Calculated properties

* Pb2Sn2S3Te (space group Pmmm): PBEsol volume 26.6 Å³/atom
* AgZn2AlS4 (space group I-42m): LDA formation energy -0.86 eV/atom